## Hf2PS (P-6m2)
r2SCAN meta-GGA results
formation energy: -1.47 eV per atom

## La2O2(CN2) (lanthanum dioxymonocyanamide) (Fmm2)
r2SCAN meta-GGA results
formation energy: -2.27 eV per atom

## Mo3Si4 (I4/mmm)
DFT (PBEsol) results
formation energy: -0.53 eV per atom

## BaSrYSbO6 (F-43m)
r²SCAN+rVV10 results
formation energy: -3.00 eV per atom

## Na2LiBiO4 (P2/c)
r2SCAN meta-GGA results
formation energy: -1.57 eV per atom

## Li2Ca2(CO3)3 (R32)
r2SCAN meta-GGA results
formation energy: -2.24 eV per atom

## Zr2Ni3Pt3 (P-6m2)
r2SCAN meta-GGA results
formation energy: -0.78 eV per atom

## Cs2H(SH) (I4/m)
r²SCAN+rVV10 results
formation energy: -0.69 eV per atom

## Cs2NaAlBr6 (Fm-3m)
r²SCAN+U results
formation energy: -1.72 eV per atom

## BAsO3 (Cc)
r2SCAN meta-GGA results
formation energy: -1.88 eV per atom

## LaIrSi (P2_13)
r2SCAN meta-GGA results
formation energy: -1.10 eV per atom

## Cu3In2Al (P6/mmm)
DFT (PBEsol) results
formation energy: -0.03 eV per atom